DFT results

According to TASK, an O vacancy with added F near the interface of amorphous Al2O3 on amorphous SiO2 (0.6 Å into the amorphous Al2O3 from interface 1) (remark: one site in one model; a metastable level in HSE06; includes a wider rearrangement of the stack; an unsure charge correction; the same calculation in HSE06 missed its lab check) has a transition level above valence band of amorphous Al2O3 (+1/0) of 4.89 eV.